Calculated properties

formula  space group  system  theory  result
ordered Pb<sub>2</sub>AsS<sub>3</sub>I<sub>0.5</sub>Cl<sub>0.5</sub>  Pmn2<sub>1</sub>, no. 31  -  HSE06  theoretical band gap 2.50 eV
CdSn<sub>3</sub>I<sub>6</sub>Br<sub>2</sub>  C2/m, no. 12  -  r2SCAN+rVV10  nearest neighbours (Cd–I) 2.98 Å; nearest neighbours (Sn–Br) 2.98 Å
Y<sub>4</sub>CoAu<sub>3</sub>  P4/mmm, no. 123  -  r2SCAN  magnetic moment 0.12 μB per atom
TlHg<sub>2</sub>MnCl<sub>8</sub>  P-1, no. 2  -  HSE06  theoretical band gap 2.26 eV
ordered Na<sub>1.5</sub>Li<sub>0.5</sub>ZrSe<sub>3</sub>  C2/m, no. 12  -  r2SCAN  hole mass (along a) 0.49 m_e; hole mass (along b) 0.49 m_e; hole mass (normal to the ab plane) 4.5 m_e
Cs<sub>2</sub>PtBr<sub>3</sub>Cl  Amm2, no. 38  -  r2SCAN+rVV10  energy above hull 66 meV/atom; cohesive energy 3.32 eV/atom; density 4.48 g/cm³; formation energy with spin-orbit coupling -1.385 eV/atom
D023-ZrGa3  I4/mmm  -  r2SCAN  interband ε2 (3 eV) 26; interband ε2 (5 eV) 13
U<sub>2</sub>O(PO<sub>4</sub>)<sub>2</sub>  Cmce, no. 64  -  r2SCAN+U shifted to the HSE06 gap  onset of direct absorption at 1 per μm 3.62 eV; theoretical onset above band gap 0.07 eV; onset of direct absorption at 10 per μm 5.96 eV; direct absorption at 589 nm 0.00 per μm; efficiency of an ideal solar cell 0.5 μm thick by direct absorption 0.7 %
CdScPuO<sub>6</sub>  P-31c, no. 163  -  r2SCAN  magnetic moment 0.11 μB per atom
Tl(BF4)F  P-1  -  r2SCAN  formation energy -2.62 eV per atom
MgRh<sub>2</sub>In<sub>2</sub>  Imma, no. 74  -  r2SCAN  absorption of a small sphere in water (400 to 700 nm) 24 μm²/μm³; absorption of a small sphere in water (700 to 1350 nm) 6.8 μm²/μm³
Cs2MgSn  Cmcm  -  r2SCAN  energy above hull 0.0 meV/atom; cohesive energy 1.83 eV/atom; density 3.53 g/cm³; formation energy with spin-orbit coupling -0.253 eV/atom
Sc<sub>6</sub>Au<sub>2</sub>ON  Fm-3m, no. 225  -  r2SCAN  electrons per atom (filled shells, N 2p) 4.2; band centre from the Fermi level (filled shells, N 2p) -4.42 eV
Cs<sub>3</sub>CoBr<sub>5</sub>  I4/mcm, no. 140  -  r2SCAN+U+rVV10  hole mass (in the ab plane) 3.1 m_e; hole mass (along c) 14 m_e
Yb<sub>3</sub>Ni<sub>13</sub>B<sub>2</sub>  P6/mmm, no. 191  -  r2SCAN  field gradient Vzz (B) -0.66 ×10²¹ V/m²; field gradient's asymmetry (B) 0.00; quadrupole coupling size (B) 0.649 MHz; highest NQR line (B) 0.325 MHz
SrBe(OH)<sub>4</sub>  I4<sub>1</sub>/acd, no. 142  -  r2SCAN  energy above hull 0.0 meV/atom; cohesive energy 4.54 eV/atom; density 2.84 g/cm³
BaPdSb<sub>3</sub>  Cmcm, no. 63  -  r2SCAN+rVV10  volume 28.0 Å³ per atom
MgHf<sub>2</sub>Co<sub>2</sub>Ir<sub>2</sub>Al  P-4m2, no. 115  -  r2SCAN  states at the Fermi level per eV per atom of its element (Hf 5d) 0.33; states at the Fermi level per eV per atom of its element (Co 3d) 0.23; states at the Fermi level per eV per atom of its element (Ir 5d) 0.17; states at the Fermi level per eV per atom of its element (Al 3p) 0.20
Ba3LaPt2O9  C2/c  -  r2SCAN  nearest neighbours (Pt–O) 1.96 Å; nearest neighbours (La–O) 2.31 Å; nearest neighbours (Ba–O) 2.71 Å
Sc2Rh3Sn  P-3m1  -  r2SCAN  electrons per atom (filled shells, Sc 3d) 1.8; band centre from the Fermi level (filled shells, Sc 3d) -2.90 eV; electrons per atom (filled shells, Rh 4d) 8.5; band centre from the Fermi level (filled shells, Rh 4d) -2.98 eV; electrons per atom (filled shells, Sn 5s) 1.3; band centre from the Fermi level (filled shells, Sn 5s) -8.79 eV
C<sub>4</sub>H<sub>4</sub>ClN<sub>3</sub>  Cmce, no. 64  -  r2SCAN+rVV10  mean Bader basin volume (C) 7.9 Å³; mean Bader basin volume (H) 4.5 Å³; mean Bader basin volume (N) 15.0 Å³; mean Bader basin volume (Cl) 29.0 Å³
MgRu3Si2  P4/mmm  99Ru Mössbauer spectrum  r2SCAN  mean isomer shift against Ru metal -0.42 mm/s
Zr<sub>6</sub>Sn<sub>2</sub>O  P4/mnc, no. 128  -  r2SCAN  unscreened plasma energy of free electrons 2.27 eV; least unscreened plasma energy over polarisations 2.20 eV; lowest plasmon 16.04 eV; plasmonic quality −ε1/ε2 at 633 nm 0.10; sunlight absorbed by an opaque piece 43 %; daylight through a 10 nm film 29 %
Na<sub>2</sub>PbHgCl<sub>6</sub>  R3, no. 146  -  r2SCAN+rVV10  electron mass (in the ab plane) 1.3 m_e; electron mass (along c) 1.1 m_e
BaS<sub>2</sub>  I4/mcm, no. 140  -  r2SCAN+rVV10  quadrupole coupling size (S) 44.6 MHz; highest NQR line (S) 22.3 MHz
BaLaMnSe<sub>3</sub>  Cmcm, no. 63  -  r2SCAN+rVV10  plasma frequency 1.86 eV; rms Fermi velocity 3.06 ×10⁵ m/s; resistivity times mean free path 46.7 ×10⁻¹⁶ Ω m²; lowest plasma frequency 1.45 eV; highest plasma frequency 2.24 eV; resistivity times mean free path along best axis 31.7 ×10⁻¹⁶ Ω m²
CuNiPtO<sub>4</sub>  Imma, no. 74  -  r2SCAN+U  formation energy -0.88 eV per atom
AgSn<sub>4</sub>Se<sub>5</sub>  I4/m, no. 87  -  r2SCAN+rVV10  elastic constant (C16) 10.4 GPa
MnInAlF<sub>6</sub>  P312, no. 149  -  r2SCAN+U  bulk modulus 40 GPa
Ba3Zn2Ge4  C2/m  -  r2SCAN  wavelength (dip in reflectance) 420 nm; reflectance (dip in reflectance) 40 %
Li<sub>2</sub>Ca<sub>3</sub>N<sub>6</sub>  Pmma, no. 51  -  r2SCAN  log moment slope with log volume 4.69; hydrostatic bulk modulus 72.8 GPa
NpBeP  P6<sub>3</sub>/mmc, no. 194  -  r2SCAN  volume 16.6 Å³ per atom